DFT results

1. m-hafnium(IV) oxide, point defect Ru<sub>Hf</sub>, total magnetization (μB): 0 for q = -2, 1 for q = -3: r²SCAN (remark: a lower electronic state was found; one charge is never the lowest (negative U); the carrier changes its orbital on the way; one vibration describes it poorly; from an extrapolated curve; such barriers missed their lab check, and real ones can be far lower) classical electron trapping barrier from configuration-coordinate potential energy curves, defect charge -2 before capture 1.13 eV, nonradiative electron capture barrier in the Marcus approximation, charge state -2 before capture 0.47 eV